compound, functional, remark, result
C2/m Ni3Sn4(001) on P-3m1 Ag2F(01-11), r2SCAN+rVV10, -, work of separation 1.54 J/m²; shortest distance across 2.14 Å; contact potential -0.28 eV
tetragonal molybdenum disilicide (001)/orthorhombic Ru4Si3 (001), r2SCAN+rVV10, -, work of separation 3.95 J/m²; shortest distance across 2.23 Å; contact potential 0.04 eV
orthorhombic AlGaN2 (010) [wurtzite (10-10)]/tetragonal Sr4As2O (001), r2SCAN+rVV10, -, work of separation 1.75 J/m²; shortest distance across 2.43 Å; interface dipole 2.10 eV
P63/mmc InGaO3(0001) on R-3m Ba3Nb2O8(0001), r2SCAN+rVV10, -, work of separation 0.60 J/m²; shortest distance across 1.85 Å; interface dipole 2.59 eV
orthorhombic cobalt monoboride (210)/tetragonal tin (100), r2SCAN+rVV10, -, work of separation 1.94 J/m²; shortest distance across 2.40 Å; contact potential 1.36 eV
orthorhombic AuSn4 (010)/cubic tantalum (100), r2SCAN+rVV10, -, work of separation 2.92 J/m²; shortest distance across 2.73 Å; contact potential 0.44 eV
orthorhombic Y4C5 (010)/hexagonal tantalum disilicide (10-10), r2SCAN+rVV10, -, work of separation 3.28 J/m²; shortest distance across 1.89 Å; contact potential -0.98 eV
cubic Co2MnAl (100)/cubic nickel (100), r2SCAN+rVV10, -, work of separation 4.33 J/m²; shortest distance across 2.32 Å; contact potential -0.73 eV
Fm-3m YSe(100) on P63/mmc Ti2AlN(0001), r2SCAN+rVV10, -, work of separation 2.19 J/m²; shortest distance across 2.62 Å; contact potential -2.08 eV
rhombohedral iron borate (10-14)/trigonal SrGeTeO6 (11-22), r2SCAN+rVV10, -, work of separation 0.94 J/m²; shortest distance across 1.87 Å; interface dipole 0.41 eV
monoclinic calcium orthovanadate (100)/monoclinic germanium disulfide (001), r2SCAN+rVV10, -, work of separation 0.41 J/m²; shortest distance across 1.88 Å; interface dipole -0.82 eV
orthorhombic barium zinc fluoride (110)/cubic SiGe (110), r2SCAN+rVV10, -, work of separation 1.38 J/m²; shortest distance across 1.68 Å; interface dipole -1.18 eV
hexagonal zirconium diboride (11-20)/tetragonal zirconia (001), r2SCAN+rVV10, this method failed a lab check: work of separation, work of separation 2.34 J/m²
monoclinic niobium diantimonide (20-1)/cubic YNi2 (100), r2SCAN+rVV10, -, work of separation 2.50 J/m²; shortest distance across 2.41 Å; contact potential 0.94 eV
Fm-3m CeO2(110) on P-4m2 AlInP2(100) [zincblende (110)], r2SCAN+rVV10, -, work of separation 2.04 J/m²; shortest distance across 1.77 Å; interface dipole -2.18 eV
cubic potassium oxide (111)/trigonal Mg4Nb2O9 (0001), r2SCAN+rVV10, -, work of separation 1.30 J/m²; shortest distance across 1.89 Å; interface dipole -1.60 eV
tetragonal TaMoN (001)/tetragonal CdZnTe2 (001) [zincblende (100)], r2SCAN+rVV10, this method failed a lab check: work of separation, work of separation 0.97 J/m²
trigonal ditantalum nitride (11-2-1)/tetragonal silver aluminum telluride (110), r2SCAN+rVV10, this method failed a lab check: work of separation, work of separation 1.91 J/m²
tetragonal Hf3Te2 (001)/tetragonal hafnium oxide (001), r2SCAN+rVV10, this method failed a lab check: work of separation, work of separation 0.52 J/m²
tetragonal tungsten disilicide (001)/cubic lithium chloride (100), r2SCAN+rVV10, this method failed a lab check: work of separation, work of separation 0.31 J/m²
cubic lanthanum zirconate (110)/tetragonal copper indium sulfide (110), r2SCAN+rVV10, -, work of separation 0.73 J/m²; shortest distance across 2.04 Å; interface dipole -1.48 eV
scandium trialuminide (111)/Ta-terminated Ta2AlC (0001) (211 MAX structure), r2SCAN+rVV10, -, work of separation 3.99 J/m²; work of adhesion (at most twice the metal's surface energy) 3.00 J/m²; contact angle 0 degrees; spacing 2.36 Å
orthorhombic barium metasilicate (001)/cubic gallium phosphide (100), r2SCAN+rVV10, -, work of separation 0.91 J/m²; shortest distance across 1.92 Å; interface dipole -2.41 eV
cubic aluminum (111)/monoclinic vanadium pentoxide (001), r2SCAN+rVV10, this method failed a lab check: work of separation, work of separation 2.61 J/m²
R-3m BaGeF6(11-20) on P63/mmc SrCuAs(0001), r2SCAN+rVV10, -, work of separation 1.12 J/m²; shortest distance across 2.29 Å; interface dipole 0.90 eV
tetragonal zirconium silicon sulfide (001)/titanium dioxide (112) (I41/amd), r2SCAN+rVV10, this method failed a lab check: work of separation, work of separation 0.24 J/m²
tetragonal molybdenum dioxide (001)/rhombohedral Sb2TeSe2 (0001), r2SCAN+rVV10, this method failed a lab check: work of separation, work of separation 0.64 J/m²
orthorhombic AgCu2PS4 (110)/tetragonal zirconium silicate (110), r2SCAN+rVV10, -, work of separation 0.39 J/m²; shortest distance across 2.18 Å; interface dipole -0.47 eV
tetragonal AlInP2 (112) [zincblende (110)]/rhombohedral NaScO2 (0001), r2SCAN+rVV10, -, work of separation 0.40 J/m²; shortest distance across 2.77 Å; interface dipole 1.90 eV
rhombohedral nickel subsulfide (01-12)/rhombohedral RbLaO2 (10-14), r2SCAN+rVV10, this method failed a lab check: work of separation, work of separation 1.08 J/m²
tetragonal BaNb7O9 (001)/hexagonal Ti2AlN (0001), r2SCAN+rVV10, -, work of separation 2.48 J/m²; shortest distance across 2.02 Å; contact potential -1.64 eV
tetragonal OsAl2 (001)/hafnium oxide (100) (Pca21), r2SCAN+rVV10, -, work of separation 2.26 J/m²; shortest distance across 1.79 Å; interface dipole -1.33 eV